First-principles data

| crystal | symmetry | theory | result |
|---|---|---|---|
| Tl$_{2}$Cu$_{3}$AcF$_{12}$ | R$\bar{3}$m, #166 | r2SCAN meta-GGA | volume 15 Å³/atom |
| Ba$_{4}$PuRu$_{3}$O$_{12}$ | R$\bar{3}$m, #166 | r2SCAN meta-GGA | magnetic moment 0.0 μB/atom |
| CdSb2 | P-3m1 | r²SCAN+rVV10 | states at Fermi level with spin-orbit coupling 0.41 per eV per atom |
| C$_{11}$H$_{11}$CuNO$_{7}$ | P$\bar{1}$, #2 | r²SCAN+rVV10 | elastic constant (C24) -4.8 GPa; elastic constant (C25) -0.2 GPa; elastic constant (C26) -18.5 GPa; elastic constant (C34) -5.6 GPa; elastic constant (C35) -4.6 GPa; elastic constant (C36) -3.5 GPa |
| BaSrAsCl | R3m | HSE06 hybrid DFT | computed least direct gap 1.95 eV; computed band gap with spin-orbit coupling 1.78 eV |
| Tl$_{3}$Ce$_{3}$InS$_{8}$ | R$\bar{3}$m, #166 | r²SCAN+rVV10 | volume 28 Å³/atom |
| ordered Mg$_{0.5}$Zn$_{0.5}$In | R$\bar{3}$m, #166 | r2SCAN meta-GGA | reflectance (450 nm) 86 %; reflectance (550 nm) 84 %; reflectance (633 nm) 83 %; reflectance (650 nm) 83 % |
| C$_{16}$H$_{12}$F$_{3}$NO$_{3}$ | P$\bar{1}$, #2 | HSE06 hybrid DFT | computed least direct gap 2.93 eV; computed band gap with spin-orbit coupling 2.93 eV |